- WMoIrCo [Pmmm], +2.4% biaxial strain in the (001) plane, other dimensions held: r2SCAN (remark: without LO-TO splitting) highest optical phonon frequency at Γ 198 cm^-1
- SiN2 [Pa-3], +1% uniaxial strain along [110]: r²SCAN+D3(BJ) (remark: without LO-TO splitting) highest optical phonon frequency at Γ 1026 cm^-1